Calculated properties

Crystal  Symmetry  Functional  Remark  Result  experiment
LiOH (001) on ferroelectric orthorhombic ZrO$_{2}$ (100)  -  r2SCAN+rVV10  -  work of separation per unit area 0.983 J m-2; closest atomic contact across the interface 1.63 Å; interface dipole Δ -2.61 eV  -
Ru3Zr on amorphous ZrO2  -  r2SCAN with HSE06 band edges  a learned potential made the glass; doubtful  φ$_{Bp}$ 3.73 eV  -
Co$_{2}$CuGe$_{2}$  Pmma  r2SCAN  -  shear modulus 91 GPa; Young's modulus (Y) 234 GPa  -
InSiTe$_{3}$ (0001) on tetragonal ZrO$_{2}$ (101)  -  r2SCAN+rVV10  -  work of separation per unit area 0.317 J m-2; closest atomic contact across the interface 3.26 Å; interface dipole Δ -0.0576 eV  -
In$_{0.625}$Al$_{0.375}$As$_{0.5625}$P$_{0.4375}$/CdSTe (Te fraction 0.125) heterojunction, (110) orientation, at the in-plane lattice constant of InP  -  HSE06+SOC  this method failed a lab check: barrier for electrons  CBO (second layer − the first layer) -0.478 eV  -
PrMg (110) on top of tetragonal PbTiO$_{3}$ (100)  -  r2SCAN+rVV10 with HSE06 band edges  this method failed a lab check: a barrier's change between two metals on one substrate; 4f levels left out  φ$_{Bn}$ 0.218 eV; φ$_{Bp}$ 2.64 eV  -
Pmmn TaNi3(010) on P-4m2 InGaAs2(100) [zincblende (110)]  -  r2SCAN+rVV10  -  closest atomic contact across the interface 2.31 Å; interface dipole Δ 0.160 eV  -
NiAs (10$\bar{1}$0) on YAlO$_{3}$ (100)  -  r2SCAN+rVV10  this method failed a lab check: work of separation  work of separation per unit area 0.691 J m-2  -
TiAl (001) on ScSe (100), lattice match 2  -  r2SCAN+rVV10  -  work of separation per unit area 2.24 J m-2; closest atomic contact across the interface 2.60 Å; work function difference (film minus the substrate) 1.52 eV  -
LiCl (100) on Si$_{2}$N$_{2}$O (110)  -  r2SCAN+rVV10  -  work of separation per unit area 1.12 J m-2; closest atomic contact across the interface 1.96 Å; interface dipole Δ -0.841 eV  -
ZrRhGa(11$\bar{2}$1) slab  P$\bar{6}$2m  r2SCAN  -  γ$_{surf}$ 1.68 J m-2  -
film of HfW on ZrO$_{2}$  -  r2SCAN  a learned potential made the glass; this method failed a lab check: effective work function on HfO₂  effective work function 3.69 eV  -
CsBr (100) on monoclinic Ga$_{2}$O$_{3}$ (100)  -  r2SCAN+rVV10  -  work of separation per unit area 0.236 J m-2; closest atomic contact across the interface 3.43 Å; interface dipole Δ -0.493 eV  -
ZnP$_{2}$ (001)/BaS (100) junction  -  r2SCAN+rVV10 with HSE06 band edges  -  VBO (film − the substrate) 0.891 eV; CBO (film − the substrate) -0.0497 eV  -
Cmcm Y3Ge4(001) on R3m InSe(0001)  -  r2SCAN+rVV10  -  closest atomic contact across the interface 2.88 Å; interface dipole Δ -1.99 eV  -
film of CuZn (110) on PbWO$_{4}$ (101) (scheelite structure)  -  r2SCAN+rVV10  -  film–substrate separation 2.31 Å  -
Cmcm Sr2Ta2O7(010) on Pm-3m SrTiO3(100), fit 2  -  r2SCAN+rVV10 with HSE06 band edges  -  VBO (film − the substrate) -0.869 eV; CBO (film − the substrate) 0.153 eV  -
YScO3  Pnma  DD-RSH-CAM with spin-orbit coupling  -  calculated band gap E$_{g}$ 7.73 eV  YScO3 (phase not stated): band gap 5.8 eV (film, co-sputtered on Ge)
Ta (110) on Ba$_{3}$TiS$_{5}$ (001)  -  r2SCAN+rVV10  -  closest atomic contact across the interface 2.49 Å; interface dipole Δ 0.998 eV  -
V$_{3}$Si (110) on top of BaMgF$_{4}$ (010)  -  r2SCAN+rVV10 with HSE06 band edges  this method failed a lab check: a barrier's change between two metals on one substrate  φ$_{Bn}$ 1.47 eV; φ$_{Bp}$ 7.99 eV  -
Ba$_{2}$ZnSb$_{2}$ (110)/trigonal La$_{2}$O$_{3}$ (0001) junction  -  r2SCAN+rVV10 with HSE06 band edges  -  VBO (film − the substrate) 3.28 eV; CBO (film − the substrate) -1.38 eV  -
Y$_{3}$Al$_{5}$O$_{12}$ (110)/CdO (100) junction  -  r2SCAN+rVV10 with HSE06 band edges  -  VBO (film − the substrate) -1.06 eV; CBO (film − the substrate) 4.31 eV  -
Cu$_{2}$TiAl  Fm$\bar{3}$m  r2SCAN  -  net magnetic moment μ 0.00 Bohr magnetons per atom  -
PtP$_{2}$ (110)/Ge$_{3}$N$_{4}$ (10$\bar{1}$0) junction  -  r2SCAN+rVV10 with HSE06 band edges  -  VBO (film − the substrate) 0.724 eV; CBO (film − the substrate) -1.34 eV  -
Ir$_{3}$Ge$_{7}$ (110) on BeSe (110)  -  r2SCAN+rVV10  this method failed a lab check: work of separation  work of separation per unit area 0.703 J m-2  -
Mn$_{2}$Co$_{3}$Si  P$\bar{3}$m1  r2SCAN  -  ΔH$_{f}$ -0.36 eV per atom  -
WSSe/MoTe$_{2}$ vdW heterojunction  -  r2SCAN+rVV10  -  binding energy E$_{b}$ 17.4 meV/Å^2; interfacial distance 3.75 Å; interface dipole Δ -0.0147 eV  -
Im-3m V(100) on Im-3m Ta(100)  -  r2SCAN+rVV10  -  work of separation per unit area 4.60 J m-2; closest atomic contact across the interface 2.52 Å; work function difference (film minus the substrate) -0.0293 eV  -
Mg$_{3}$Sb$_{2}$ (0001)/CoAsS (010) junction  -  r2SCAN+rVV10 with HSE06 band edges  -  VBO (film − the substrate) 0.760 eV; CBO (film − the substrate) -0.506 eV  -
Pm-3m Pd3Sn(111) on Pm-3m CuAu3(111)  -  r2SCAN+rVV10  -  work of separation per unit area 2.75 J m-2; closest atomic contact across the interface 2.75 Å; work function difference (film minus the substrate) -0.436 eV  -
KTa$_{0.5}$Sb$_{0.5}$O$_{3}$/SrTiO$_{3}$ heterojunction, (001) orientation, at the in-plane lattice constant of CaZr$_{0.75}$Ti$_{0.25}$O$_{3}$  -  a dielectric-dependent hybrid+SOC  -  VBO (first layer − the second layer) -0.865 eV; calculated band gap E$_{g}$ of the first layer 5.15 eV; calculated band gap E$_{g}$ of the second layer 3.41 eV  -
TiCoSb (110) on InGaO$_{3}$ (11$\bar{2}$0)  -  r2SCAN+rVV10  -  work of separation per unit area 2.17 J m-2; closest atomic contact across the interface 1.87 Å; interface dipole Δ 0.330 eV  -